[r²SCAN+rVV10] GaEt3 adsorbed on bare TiN(100), coverage 0.86 per nm², intact: shortest bond from adsorbate C to surface Ti = 2.72 Å, shortest bond from adsorbate H to surface Ti = 2.20 Å, shortest bond from adsorbate Ga to surface N = 2.11 Å, largest change in Ga–C bond distance upon adsorption = 0.068 Å